near-interface Ge dangling-bond defect backed by one Ge and two Si at SiO2 on relaxed Si0.75Ge0.25(001), 1.4 Å from interface 1 on the Si0.75Ge0.25 side by TASK (remark: one site in one model; the same calculation in HSE06 failed its lab check on Si and SiC) → 0/-1 CTL relative to the Si0.75Ge0.25 VBM 0.68 eV
Si vacancy with added H near the interface of HfO2/SiO2 on Si0.75Ge0.25(001) strained to Si, 3.1 Å into Si0.75Ge0.25 from interface 1 (top (001) face of Si0.75Ge0.25, in contact with SiO2) by HISS (remark: one site in one model; a metastable level in HSE06; an unsure charge correction; the same calculation in HSE06 missed its lab check) → -3/-4 CTL relative to the Si0.75Ge0.25 VBM 0.03 eV
Si vacancy close to the interface of a Si0.75Ge0.25 epilayer pseudomorphically strained to Si(001), depth 7.5 Å in Si (interface 1), site coordinated by 4 Si by DFT-r2SCAN (remark: one site in one model; one charge is only metastable; the same calculation in HSE06 missed its lab check) → +2/+1 CTL relative to the Si0.75Ge0.25 VBM -0.26 eV, +1/0 CTL relative to the Si0.75Ge0.25 VBM -0.17 eV